cleavage of chlorine from surface-bound SiClF3, with SiF3 and Cl both staying adsorbed, on NiSi2(111) terminated by silicon was studied in harmonic transition-state theory on r2SCAN+rVV10//rev-vdW-DF2 (remark: the same calculation in rev-vdW-DF2 missed its lab check on barriers), where its log10 of the forward rate coefficient in s⁻¹ at 200 °C equals 3.7, its log10 of the forward rate coefficient in s⁻¹ at 300 °C equals 5.2, its log10 of the forward rate coefficient in s⁻¹ at 400 °C equals 6.2, its log10 kb (s⁻¹ per site, unit coverages) at 300 °C equals -2.5 and its log10 of the reactive sticking coefficient at 300 °C equals -8.3.
Within harmonic transition-state theory on r2SCAN+rVV10//rev-vdW-DF2, the CHCHCHCHC_ads → CHCHCHCH_ads + C_ads step on Si-terminated TiSi2(111) with the C54 structure (remark: the same calculation in rev-vdW-DF2 missed its lab check on barriers; the surface itself rearranges) is found to have a log10 of the forward rate coefficient in s⁻¹ at 200 °C of 2.4, a log10 of the forward rate coefficient in s⁻¹ at 300 °C of 4.2, a log10 of the forward rate coefficient in s⁻¹ at 400 °C of 5.4 and a log10 kb (s⁻¹ per site, unit coverages) at 300 °C of 5.9.
the dissociation of adsorbed CH3CH2NHCH3 into adsorbed CH3CHNHCH3 and H on Ru(0001) was studied in harmonic transition-state theory on RPBE//rev-vdW-DF2, where its log10 of the forward rate coefficient in s⁻¹ at 200 °C equals 7.0, its log10 of the forward rate coefficient in s⁻¹ at 300 °C equals 8.1, its log10 of the forward rate coefficient in s⁻¹ at 400 °C equals 8.8, its log10 kb (s⁻¹ per site, unit coverages) at 300 °C equals 6.3 and its log10 of the reactive sticking coefficient at 300 °C equals -7.7.
Within harmonic transition-state theory on optB88-vdW//rev-vdW-DF2, the step from cyclo[CCCH2CH2CCHCH2CH]* and O* (initial state) to cyclo[CCCH2CHCCHCH2CH]* and OH* (final state) on the Ir(111) facet (remark: the same calculation in rev-vdW-DF2 missed its lab check on barriers; the barrier may be too low, as DFT didn't follow the whole path) is found to have a log10 k_fwd (s⁻¹ per site, unit coverages) at 200 °C of -1.8, a log10 k_fwd (s⁻¹ per site, unit coverages) at 300 °C of 0.8, a log10 k_fwd (s⁻¹ per site, unit coverages) at 400 °C of 2.7 and a log10 kb (s⁻¹ per site, unit coverages) at 300 °C of 3.8.